Calculated properties

Tl$_2$PdClBr$_3$ in Amm2, (010) slab, 10.1 Å thick | HISS | ionization energy 6.32 eV
K$_2$CuCoH$_6$, thin (11-20)-oriented layer, roughly 11 angstroms thick, using the ordered phase's crystallographic axes | DFT-r2SCAN | ionization energy 3.02 eV
CuAlTe2 in Pm, sheet, 2 layers | r2SCAN+D3(BJ)+SOC | ionization energy 4.49 eV
YCuO3 in Pbcm, (010) surface, 12.1 Å film | SCAN+rVV10 | ionization energy 5.67 eV
CaHfV$_2$O$_8$ in I-4m2, (100) slab, 10.5 Å thick | mBEEF | ionization energy 7.88 eV
YSbS$_3$ in P2$_1$/m, (010) slab, 10.1 Å thick | DFT-HSE06 | ionization energy 5.39 eV
CsMgTlCl$_6$ in P312, (11-20) slab, 13.3 Å thick | DFT-PBEsol | ionization energy 7.12 eV
Na$_2$BaSiSe$_4$ in I-42m, (100) slab, 11.1 Å thick | DFT-HSE06 | ionization energy 6.28 eV
Sn3GeSi2 in Cm, (010) surface, 4.2 Å film, hydrogen-capped | DFT (LDA) | ionization energy 4.94 eV
BaAgBi in P4/nmm, (100) slab, 12.4 Å thick | r2SCAN+D3(BJ)-ATM | ionization energy 3.15 eV
Bi2Te2Se in P21/m, (100) surface, 12.3 Å film | DFT-PBEsol | ionization energy 5.03 eV
YbMgGe in Pnma, (100) slab, 3.6 Å thick | HISS (remark: doubtful: this k-mesh is coarse for a metal) | ionization energy 2.90 eV
In2W3O12 in Pbcn, (100) surface, 13.5 Å film | DFT-HSE06 | ionization energy 9.30 eV
magnesium germanium nitride in I-42d, (110) slab, 6.6 Å thick | rev-vdW-DF2 | ionization energy 5.47 eV
SrAsH in P2$_1$/m, (110) slab, 9.5 Å thick | r2SCAN+D3(BJ)+SOC | ionization energy 3.71 eV
Mg$_2$Cd$_2$S$_3$Te in P3m1, (11-20) slab, 6.3 Å thick | sX-LDA | ionization energy 6.07 eV